First-principles data

Ti4C3Bi [P63/mmc, hexagonal], titanium-site hafnium (6-fold site), Hf doping level: 12.5% by HSE06 → electronic density of states near the Fermi level (within about 0.4 eV) 0.379 states/eV per atom
B2 NiAl, aluminum-site palladium, on 1 of 16 sublattice sites by HSE06 → electronic density of states near the Fermi level (within about 0.4 eV) 0.308 states/eV per atom
Pd3AuSb8 [R-3, rhombohedral] by PBEsol+DMFT → maximum PM-phase persistent d-shell moment 0.020 μB, largest unscreened (instantaneous) d-shell local moment 0.780 μB, quasiparticle mass enhancement 1/Z 1.007
SrAl2H2, (11-20) film, around 14 Å in thickness by LDA → electronic density of states near the Fermi level (within about 0.2 eV) 0.293 states/eV per atom
(10-11)-oriented Sc2Te3 surface [R-3c, rhombohedral], film 8.9 angstroms in thickness by HSE06 (remark: doubtful: it includes the strain energy of another functional's geometry) → surface energy σ 0.70 J/m^2
Sc2O2ClBr, sheet by HSEsol (remark: doubtful) → ionisation energy 8.21 eV
Ca3RhGa3Ge2 [P-62m, hexagonal] by PET-OMAD-S (machine-learned potential) → formation energy -0.64 eV/atom
Zr6Al2P [P31m, trigonal], neutral zirconium on the aluminum site, 54-atom cell, μ_i = μ_i(pure element) by HSE06 (remark: doubtful: it includes the strain energy of another functional's geometry) → defect formation energy 1.86 eV
VN [I41md], Ni substituting for V, 1 in 18 by PBEsol → substitutional energy 4.24 eV
LaPd [Pnma], Zr substituting for La, 6.25% Zr by TM → electronic density of states near the Fermi level (within about 0.4 eV) 0.775 states/eV per atom
Fe4Zn3, (001) film, about 10 Å thick ({100} on the underlying cubic axes), with Hg for the outermost Zn by HSE06 → electronic density of states near the Fermi level (within about 0.2 eV) 0.349 states/eV per atom, spin polarization around the Fermi energy -36.18 %, maximum site-projected spin moment 3.047 μB
Hf2Ti2S5Se3 [P3m1, trigonal], hafnium-site vanadium (site 1 of 2), on 1 of 8 sublattice sites by r2SCAN+D3(BJ) → substitutional energy 2.45 eV